{"compound": "La3Y3Bi3Te2Se", "space_group": "Cm", "system": "at 1 GPa", "method": "PET-MAD-S 1.6 (machine-learned potential)", "lowest ω_opt(Γ) (< 0 if imaginary) [1/cm]": 41.10}
{"compound": "hexagonal NbGe", "space_group": "No. 194", "method": "SevenNet-0 (machine-learned potential)", "formation enthalpy [eV per atom]": -0.19}
{"compound": "orthorhombic WRh2", "space_group": "No. 71", "method": "HISS", "incompressibility [GPa]": 332}
{"compound": "triclinic ZnTlAlSeTe3", "space_group": "No. 1", "method": "PBEsol", "remark": "without LO-TO splitting", "highest Γ-point phonon frequency [1/cm]": 329}
{"compound": "orthorhombic KLi2F3", "space_group": "No. 71", "system": "(010) biaxial strain, ε = +0.8%", "method": "HISS", "lowest ω_opt(Γ) (< 0 if imaginary) [1/cm]": 125.8}
{"compound": "orthorhombic Al3PSb2", "space_group": "No. 44", "system": "(001) biaxial strain, ε = +3%", "method": "r²SCAN", "strain energy per atom [meV/atom]": 14.03, "mean in-plane stress σ_∥ (positive = tensile) [GPa]": 2.773}
{"compound": "wurtzite BP", "space_group": "P63mc", "system": "+3% uniaxial strain along [11-20], other dimensions held", "method": "GW (G0W0 from HSE06)", "calculated VBM–CBM gap [eV]": 1.62, "experimental value": "unstrained BP (adamantine, F-43m): band gap 2.0 eV (300 K)"}
{"compound": "rhombohedral GaS", "space_group": "No. 166", "system": "-1% uniaxial deformation along [11-20]", "method": "r²SCAN+D3(BJ)", "strain energy per atom [meV/atom]": 0.813, "uniaxial stress (+ tensile, − compressive) [GPa]": -1.132}
{"compound": "rhombohedral KInS2", "space_group": "No. 166", "method": "SOGGA", "formation enthalpy [eV per atom]": -0.91}
{"compound": "orthorhombic BaSrCo3O5", "space_group": "No. 38", "method": "r²SCAN", "remark": "doubtful: it relaxed to a cell whose proportions differ from the given one's by over 8%", "net magnetization [μB/atom]": 0.54}
{"compound": "tetragonal MgAl2Se4", "space_group": "No. 121", "method": "MACE-MPA-0+D3(BJ) (machine-learned potential)", "formation enthalpy [eV per atom]": -0.98}
{"compound": "TiMoTe4", "space_group": "P-6m2", "method": "PBEsol+DMFT", "max. long-lived d moment (PM state) [μ_B]": 0.100, "largest instantaneous d-shell magnetic moment [μ_B]": 1.803, "mass enhancement factor": 1.114}